Simulation summary

r2SCAN+rVV10 gives Mn$_2$ZnSiS$_5$ [P2$_1$/c] a formation energy per atom of -0.90 eV per atom.
r2SCAN+rVV10 predicts that Ru$_2$O$_5$ [C2/m] has a formation energy per atom of -0.98 eV per atom.
DFT (r2SCAN) predicts that In$_2$CaTe$_4$ [P4/nbm] has a magnetic moment per atom of 0.00 μB per atom.
DFT-PBEsol predicts that half-Heusler IrTiAs [F$\bar{4}$3m] has a magnetic moment per atom of 0.00 μB per atom.